Simulation summary

According to PET-MAD-S 1.6 (machine-learned potential), ZrYGe in P4/nmm has a lowest Γ-point phonon frequency excluding acoustic modes (imaginary reported as negative) of 99.76 cm-1.

According to PBEsol, Zr2NaAsTe2 in R-3m has a lowest Γ-point phonon frequency excluding acoustic modes (imaginary reported as negative) of 78.16 cm-1.

At the PBEsol level, MgScZr in I4mm shows a lowest Γ-point phonon frequency excluding acoustic modes (imaginary reported as negative) of 181.3 cm-1.

According to PBEsol, In3BiSe6 in P21/m has a lowest Γ-point phonon frequency excluding acoustic modes (imaginary reported as negative) of 15.93 cm-1.

According to PET-OMat-S (machine-learned potential), Ag2SiTe3 in Imm2 has a lowest Γ-point phonon frequency excluding acoustic modes (imaginary reported as negative) of 28.53 cm-1.

According to PBEsol, NbPt2Pd6 in C2/m has a lowest Γ-point phonon frequency excluding acoustic modes (imaginary reported as negative) of 105.4 cm-1.

According to MACE-MPA-0 (machine-learned potential), Ta2VFe in Fm-3m has a lowest Γ-point phonon frequency excluding acoustic modes (imaginary reported as negative) of 138.9 cm-1.

At the PBEsol level, SbVO4 in P21/c (remark: not the ground state) shows a lowest Γ-point phonon frequency excluding acoustic modes (imaginary reported as negative) of 128.2 cm-1.

At the PET-OMAD-S (machine-learned potential) level, Al6RuSi2 in P-62m shows a lowest Γ-point phonon frequency excluding acoustic modes (imaginary reported as negative) of 100.4 cm-1.

At the MACE-MPA-0 (machine-learned potential) level, KCoCl3 in P63/mmc shows a lowest Γ-point phonon frequency excluding acoustic modes (imaginary reported as negative) of -27.94 cm-1.

At the MACE-MPA-0 (machine-learned potential) level, Mo13W2 in P-1 shows a lowest Γ-point phonon frequency excluding acoustic modes (imaginary reported as negative) of 125.8 cm-1.

According to PET-MAD-S 1.6 (machine-learned potential), Sn2Ir2Ca in P4/nmm has a lowest Γ-point phonon frequency excluding acoustic modes (imaginary reported as negative) of 28.58 cm-1.

According to PBEsol, Ir2Sc4Si in R-3m has a lowest Γ-point phonon frequency excluding acoustic modes (imaginary reported as negative) of 76.32 cm-1.

At the PBEsol level, HfCo2Al5 in I4/mmm shows a lowest Γ-point phonon frequency excluding acoustic modes (imaginary reported as negative) of 135.1 cm-1.

According to MACE-MPA-0 (machine-learned potential), CoRuNb in P63/mmc has a lowest Γ-point phonon frequency excluding acoustic modes (imaginary reported as negative) of 127.7 cm-1.

At the PBEsol level, TaRb2FrTe4 in I-42m shows a lowest Γ-point phonon frequency excluding acoustic modes (imaginary reported as negative) of 28.63 cm-1.

According to MACE-MPA-0 (machine-learned potential), Rh3Ir7 in C2/m has a lowest Γ-point phonon frequency excluding acoustic modes (imaginary reported as negative) of 111.1 cm-1.

According to SevenNet-l3i5 (machine-learned potential), ZnAuGe in F-43m has a lowest Γ-point phonon frequency excluding acoustic modes (imaginary reported as negative) of 98.58 cm-1.

At the MACE-MPA-0 (machine-learned potential) level, AlPt7Ge2 in I4/mmm shows a lowest Γ-point phonon frequency excluding acoustic modes (imaginary reported as negative) of 56.80 cm-1.

According to PBEsol, InScS2 in R-3m has a lowest Γ-point phonon frequency excluding acoustic modes (imaginary reported as negative) of 51.47 cm-1.

At the PET-OMat-S (machine-learned potential) level, Al5Cu2AgCo2 in Cm shows a lowest Γ-point phonon frequency excluding acoustic modes (imaginary reported as negative) of 84.53 cm-1.

According to MACE-MPA-0 (machine-learned potential), Co3Fe4 in I4/mmm has a lowest Γ-point phonon frequency excluding acoustic modes (imaginary reported as negative) of 126.3 cm-1.

According to PBEsol, Bi2SnHg in R-3m has a lowest Γ-point phonon frequency excluding acoustic modes (imaginary reported as negative) of 55.73 cm-1.

According to PET-OMat-S (machine-learned potential), TiNbWAl in P4mm has a lowest Γ-point phonon frequency excluding acoustic modes (imaginary reported as negative) of 157.4 cm-1.

According to MACE-MPA-0 (machine-learned potential), MnZr4 in I4/m has a lowest Γ-point phonon frequency excluding acoustic modes (imaginary reported as negative) of 63.56 cm-1.

According to SevenNet-0 (machine-learned potential), Li6AsSb in P-6m2 has a lowest Γ-point phonon frequency excluding acoustic modes (imaginary reported as negative) of 57.72 cm-1.

At the SevenNet-0 (machine-learned potential) level, SrCF in C2/m shows a lowest Γ-point phonon frequency excluding acoustic modes (imaginary reported as negative) of 55.82 cm-1.

At the PBEsol level, Bi2In6Co in P-62m shows a lowest Γ-point phonon frequency excluding acoustic modes (imaginary reported as negative) of 35.68 cm-1.

According to PBEsol, AlCuCoRu in F-43m has a lowest Γ-point phonon frequency excluding acoustic modes (imaginary reported as negative) of 178.7 cm-1.

According to MACE-MPA-0 (machine-learned potential), Ru2LaSb2 in I4/mmm has a lowest Γ-point phonon frequency excluding acoustic modes (imaginary reported as negative) of 45.60 cm-1.

At the LDA level, MnGeS4 in C2/m (remark: doubtful: it relaxed to a cell whose proportions differ from the given one's by over 8%) shows a lowest Γ-point phonon frequency excluding acoustic modes (imaginary reported as negative) of 116.8 cm-1.

According to PBEsol, Sc4SbTe3 in I4/mmm has a lowest Γ-point phonon frequency excluding acoustic modes (imaginary reported as negative) of 15.86 cm-1.